Computed values

When Al₆C₃N₂ (space group R3̄m, no. 166) is calculated with r2SCAN meta-GGA, the heat of formation is -0.63 eV atom⁻¹. We ran r²SCAN+rVV10 on TlInTe (thallium indium telluride) (space group P3m1, no. 156) and found that its heat of formation is -0.28 eV atom⁻¹. When Al₃₅MoN₃₆ (aluminum molybdenum nitride) (space group Cm, no. 8) is calculated with HSEsol, the heat of formation is -1.52 eV atom⁻¹. When Y₄GeSe₃ (space group I4/mmm, no. 139) is calculated with DFT (PBEsol), the heat of formation is -1.72 eV atom⁻¹. We ran r²SCAN+rVV10 on PtSe (platinum selenide) (space group R3̄m, no. 166) and found that its heat of formation is -0.32 eV atom⁻¹. When Cu₈Os(BC₂N₂)(BC₄N₄)₇(CN)N (space group P1, no. 1) is calculated with r2SCAN meta-GGA, the heat of formation is 0.26 eV atom⁻¹. When Zr₃AlN (zirconium aluminum nitride) (space group Cmcm, no. 63) is calculated with r2SCAN meta-GGA, the heat of formation is -1.10 eV atom⁻¹. We ran r2SCAN meta-GGA on Bi2FeO6 (space group P42/mnm) and found that its heat of formation is -1.13 eV atom⁻¹.